DFT results

compound & symmetry & system & method & result \\
\hline
orthorhombic BaCaBi2O4I2 & Amm2 & under biaxial strain of +3% in the (001) plane, other dimensions fixed & DFT (PBEsol) & softest optical mode frequency at q = 0 (negative if unstable) 33.37 cm-1; average ε∞ 5.034; static refractive index n(0) averaged over directions 2.244 \\
tetragonal Cs2AlH5 & P4/mmm & - & HSE06 hybrid DFT & softest optical mode frequency at q = 0 (negative if unstable) 54.32 cm-1 \\